First-principles data

tetragonal Pt2Si, +2.4% equibiaxial strain in (100) | HSE06 | computed electronic band gap 0.0 eV
BaAu2HfS4 [I222], same cell size and shape as BaAu2HfSe4 | B1WC | computed electronic band gap 2.5 eV
ZnGa2SiO6 [P-6m2] | r2SCAN | computed electronic band gap 0.0 eV
Cd3Pb2Se4Te [R3m] | BEEF-vdW | computed electronic band gap 0.3 eV
Cu3Au-type PdCu3 | r2SCAN | computed electronic band gap 0.0 eV [lab value: PdCu3 (Fm-3m): band gap = 0 eV (a metal, no gap)]
LaYFe2CSi2 [Cm], uniaxial strain ε = +2.4% along [010] | HSE03 | computed electronic band gap 0.0 eV
Ni2AgCu5 [C2/m], +1% uniaxial strain along [001] | HSE06 | computed electronic band gap 0.0 eV
MnCo2In [Fm-3m] | HSE06 | computed electronic band gap 0.0 eV
Ir2InB [Cmcm] | r2SCAN | computed electronic band gap 0.0 eV
AsS2 [C2/m], +2% uniaxial strain along [010] | GW (G₀W₀@r2SCAN) | computed electronic band gap 1.6 eV
stannite Cu2HgGeS4, +2% equibiaxial strain in (100) | HSE06 | computed electronic band gap 1.1 eV [lab value: unstrained Cu2HgGeS4 (high-temperature orthorhombic, Pmn21): band gap = 1.6 eV]
Hf2MoWO10 [Pm] | HSE06@PBE | computed electronic band gap 2.6 eV
BaSr2AlO4F [I4/mcm], -2.4% equibiaxial strain in (110) | r2SCAN | computed electronic band gap 5.0 eV
CdZrN2 [I4_1/amd], uniaxial strain ε = +1.5% along [001] | HSEsol | computed electronic band gap 1.4 eV
InSnAs [I4mm] | LDA | computed electronic band gap 0.0 eV
Cu2CdIn2Se5 [Cm], +1.6% equibiaxial strain in (001) | BEEF-vdW | computed electronic band gap 0.0 eV
CrVZrN3 [P3m1], +0.75% equibiaxial strain in (0001) | PBEsol+DMFT | computed electronic band gap 0.0 eV
NpCl4 [I4_1/amd] | PBEsol+U | computed electronic band gap 1.6 eV
K2NaGeOF5 [I4mm] | HSE06 | computed electronic band gap 5.3 eV
PdSn4 [Ccce] | LDA | computed electronic band gap 0.0 eV
TiRuAl5 [P4/mmm], -2% equibiaxial strain in (001) | LAK | computed electronic band gap 0.0 eV
V4Mn [R-3m] | EV93 | computed electronic band gap 0.0 eV
TaNbAs2 [Imm2], +2.4% equibiaxial strain in (001) | PBEsol+DMFT | computed electronic band gap 0.0 eV
BaSrIn4O8 [P-31m] | DD-r2SCANH | computed electronic band gap 3.6 eV